{"compound": "NaLaOsH6", "space_group": "F-43m", "system": "Ca substituting for Na, 1 in 8", "method": "r²SCAN", "substitution energy [eV]": -0.08}
{"compound": "α-elemental bismuth", "system": "Sr substitutional, 1 in every 32 substituted", "method": "GGA-PBEsol", "remark": "doubtful", "substitution energy [eV]": -1.10}
{"compound": "NiLaP", "space_group": "P63/mmc, No. 194", "system": "Pd substitutional on Ni, 1 in every 12 substituted", "method": "r²SCAN", "substitution energy [eV]": -0.43}
{"compound": "Li4SSe", "space_group": "P4/mmm, No. 123", "system": "P substitutional on S, 1 in every 4 substituted", "method": "LDA", "remark": "doubtful: it includes the strain energy of another functional's geometry", "substitution energy [eV]": 3.57}